Computed values

* [TeOF(OH)2]− in water, singlet seesaw complex: B3LYP-D4/C-PCM with 12 explicit outer waters (remark: a species may have a lower form) mean bond length from Te to F 2.158 Å, mean bond length from Te to oxo 1.872 Å, mean bond length from Te to hydroxide 2.022 Å, number of hydrogen bonds donated to the outer waters 2, number of hydrogen bonds accepted from the outer waters 7